Computed values

Calculations on C at the Σ11 (113)[1-10] symmetric tilt grain boundary in fcc Rh (interstitial, 2.78 solute atoms per nm²) with LAK + Landauer transport (remark: the same calculation in r2SCAN missed its lab check on pure metals' clean boundaries) yield an increase in resistance-area product over the clean boundary of 0.045 fΩ m², a specific resistance of 0.231 fΩ m², a 1 − T̄ (T̄ = mean electron transmission probability) of 35.5 % and a Landauer conductance per unit cross-sectional area of 1.538 ×10¹⁵ S/m².